Task: estimate the DFT (PBEsol) result for NbSi2 (Cmcm, orthorhombic) ((001) biaxial strain, ε = -1.2%).
Answer: electronic DOS in a window of about ±0.2 eV centered on the Fermi energy 0.439 states/eV per atom, E_strain 3.717 meV/atom and average in-plane stress (tensile positive) -3.326 GPa

Q: What does r2SCAN meta-GGA give for Nb5Ti (C2/m, monoclinic)?
A: The electronic DOS in a window of about ±0.2 eV centered on the Fermi energy is 1.488 states/eV per atom.